Simulation summary

At the r²SCAN level, MoTiB2 (space group No. 38) shows a volume per atom of 10.2 A^3/atom. According to r²SCAN, Al8Fe4Hf (space group No. 139) has a heat of formation of -0.35 eV/atom. According to r²SCAN, BaLa2O4 (space group Fd-3m) (no spin) has a volume per atom of 20.6 A^3/atom. According to r²SCAN, Fe10Mn10B19 (space group No. 1) has a magnetic moment per atom of 1.09 μ_B/atom. According to r²SCAN, a (101)-oriented Rh2YB2C surface (space group No. 139) has a specific surface energy of 2.05 J m⁻². At the r²SCAN level, NiK2O2 (space group No. 139) shows a shear modulus G of 16 GPa and a Young's modulus (Y) of 42 GPa. According to r²SCAN, MnCoIr2Si2 (space group P21/m) has a heat of formation of -0.57 eV/atom. At the DD-r2SCANH with spin-orbit coupling level, rock-salt CsH (space group Fm-3m) shows a computed E_gap of 4.71 eV. As measured, it has a band gap of 4.4 eV (at zero pressure).